First-principles data

Task: estimate the r²SCAN+rVV10 result for monolayer MoSi2N4 on TiTe2.
Answer: W_ad (unrelaxed) 0.278 J m-2, monolayer–substrate separation 3.543 angstrom, WF of the contact 5.024 eV and vacuum level change (sheet-covered minus bare surface) -0.162 eV

Task: estimate the r²SCAN+rVV10 result for 1L SnO contacted by PdBi₂.
Answer: W_ad (unrelaxed) 0.258 J m-2, monolayer–substrate separation 3.739 angstrom, WF of the contact 3.802 eV and vacuum level change (sheet-covered minus bare surface) -0.115 eV

Q: What does r²SCAN+rVV10 give for 1L α-In₂Se₃ (tetrahedral In down) contacted by Ru (101̄0) (remark: the sheet didn't stay whole)?
A: The W_ad (unrelaxed) is 4.184 J m-2, the monolayer–substrate separation is 1.802 angstrom, the WF of the contact is 4.845 eV and the vacuum level change (sheet-covered minus bare surface) is 0.461 eV.

Task: estimate the r²SCAN+rVV10 result for 1L Bi₂Te₃ contacted by As (0001).
Answer: W_ad (unrelaxed) 0.258 J m-2, monolayer–substrate separation 3.33 angstrom, WF of the contact 4.480 eV and vacuum level change (sheet-covered minus bare surface) -0.052 eV

Task: estimate the r²SCAN+rVV10 result for monolayer GaSe on Pb(100).
Answer: W_ad (unrelaxed) 0.270 J m-2, monolayer–substrate separation 3.496 angstrom, WF of the contact 3.930 eV and vacuum level change (sheet-covered minus bare surface) 0.052 eV

Q: What does r²SCAN+rVV10 give for 1L MoSSe (Se side down) contacted by ZrSiTe?
A: The W_ad (unrelaxed) is 0.293 J m-2, the monolayer–substrate separation is 3.587 angstrom, the WF of the contact is 4.911 eV and the vacuum level change (sheet-covered minus bare surface) is 0.787 eV.

Task: estimate the r²SCAN+rVV10 result for 1L MoSe₂ contacted by Ni (111).
Answer: W_ad (unrelaxed) 1.212 J m-2, monolayer–substrate separation 2.289 angstrom, WF of the contact 5.030 eV and vacuum level change (sheet-covered minus bare surface) -0.467 eV

Task: estimate the r²SCAN+rVV10 result for monolayer HfS2 on Os(0001).
Answer: W_ad (unrelaxed) 1.360 J m-2, monolayer–substrate separation 2.28 angstrom, WF of the contact 5.459 eV and vacuum level change (sheet-covered minus bare surface) -0.333 eV

Q: What does r²SCAN+rVV10 give for 1L TiS₃ contacted by TiN (110) (remark: the sheet didn't stay whole)?
A: The W_ad (unrelaxed) is 2.826 J m-2, the monolayer–substrate separation is 2.376 angstrom, the WF of the contact is 3.072 eV and the vacuum level change (sheet-covered minus bare surface) is 1.939 eV.

Q: What does r²SCAN+rVV10 give for 1L Bi₂Te₃ contacted by Nb (100) (remark: the sheet didn't stay whole)?
A: The W_ad (unrelaxed) is 4.235 J m-2, the monolayer–substrate separation is 1.781 angstrom, the WF of the contact is 3.620 eV and the vacuum level change (sheet-covered minus bare surface) is 1.081 eV.

Task: estimate the r²SCAN+rVV10 result for 1L SnS₂ contacted by Pd (111).
Answer: W_ad (unrelaxed) 1.925 J m-2, monolayer–substrate separation 2.001 angstrom, WF of the contact 5.319 eV and vacuum level change (sheet-covered minus bare surface) -0.023 eV

Task: estimate the r²SCAN+rVV10 result for 1L HfS₂ contacted by Sb (0001).
Answer: W_ad (unrelaxed) 0.247 J m-2, monolayer–substrate separation 3.309 angstrom, WF of the contact 4.425 eV and vacuum level change (sheet-covered minus bare surface) 0.676 eV